Computed values

We ran r2SCAN+rVV10 on LaIr2B2 (space group Fddd) and found that its shear modulus G is 61 GPa and its Young's modulus (Y) is 166 GPa.